DFT results

[PBEsol] PbZrBr6, 2D slab, both in-plane lattice constants changed by -3%: electron affinity χ = 4.17 eV
[rSCAN] SnGeBi4Te8, sheet: electron affinity χ = 4.21 eV
[PBEsol] SnS, sheet, +0.75% biaxial strain in its plane: electron affinity χ = 3.24 eV
[PBE0@PBE] BiSbSe3, 2D slab: electron affinity χ = 4.62 eV
[PBE] InSe, sheet: electron affinity χ = 3.78 eV
[r2SCAN] ordered InSe0.5S0.5, 2D slab (remark: doubtful): electron affinity χ = 4.38 eV
[LDA] SbI3, sheet, -0.8% biaxial strain in its plane: electron affinity χ = 3.83 eV
[HSE06@PBE] ordered SnSe0.5Te0.5, 2D slab, both in-plane lattice constants changed by +2%: electron affinity χ = 3.42 eV
[HSE06] ScSbSeTe2, 2D slab (remark: doubtful): electron affinity χ = 4.95 eV
[PBE+SOC] TiSnS4, 2D slab, both in-plane lattice constants changed by +3%: electron affinity χ = 6.34 eV
[HSE06] B2PN, 2D slab, +1.6% uniaxial strain along the shortest lattice vector, other dimensions fixed: electron affinity χ = 2.83 eV
[r²SCAN+D3(BJ)] Bi2Te2Se, 2D slab, both in-plane lattice constants changed by +2%: electron affinity χ = 4.80 eV
[PBE+D3(BJ)] ordered InSe0.75S0.25, 2D slab (remark: doubtful): electron affinity χ = 4.59 eV
[PBE] V2O5, 2D slab, both in-plane lattice constants changed by +0.75%: electron affinity χ = 7.19 eV
[HSE06@PBE] SnO, sheet: electron affinity χ = 2.65 eV
[PBE+D3(BJ)] Bi2Te3, sheet: electron affinity χ = 4.32 eV
[SCAN] BiSbS3, 2D slab (remark: doubtful): electron affinity χ = 5.19 eV
[PBEsol] P, 2D slab, +1.6% uniaxial strain along the shortest lattice vector, other dimensions fixed: electron affinity χ = 4.17 eV
[HSE06] Mo2SSe3, sheet, +2% uniaxial strain along a shortest lattice vector (remark: doubtful): electron affinity χ = 3.85 eV
[SCAN] MnBiSbSe4, sheet: electron affinity χ = 4.72 eV
[PBE+D3] Al2BN3, 2D slab, both in-plane lattice constants changed by +2%: electron affinity χ = 1.85 eV
[PBEsol] ordered In0.5Ga0.5Se, 2D slab, both in-plane lattice constants changed by +2% (remark: doubtful): electron affinity χ = 4.64 eV
[PBE] GeBiInTe4, 2D slab, +2.4% uniaxial strain along the shortest lattice vector, other dimensions fixed (remark: doubtful): electron affinity χ = 5.20 eV
[HSE06] BiSbI6, sheet, +1.6% biaxial strain in its plane: electron affinity χ = 3.82 eV
[LDA] Sc2Ge2Se5, sheet, -1% biaxial strain in its plane: electron affinity χ = 4.95 eV
[PBEsol] TiS2, 2D slab, in the unit cell of HfS2: electron affinity χ = 5.76 eV
[PBE] WSe2, 2D slab: electron affinity χ = 3.51 eV
[PBE0@PBE] ordered BiGaSe0.5TeS1.5, 2D slab (remark: doubtful): electron affinity χ = 4.61 eV
[HSE06@PBE] ordered Sb2S1.5Se1.5, 2D slab (remark: doubtful): electron affinity χ = 4.37 eV
[PBE0@PBE] In5GaSe6, sheet (remark: doubtful): electron affinity χ = 3.85 eV
[PBE] SnSb2Te4, 2D slab: electron affinity χ = 4.33 eV
[r2SCAN] MoTe2, 2D slab: electron affinity χ = 3.95 eV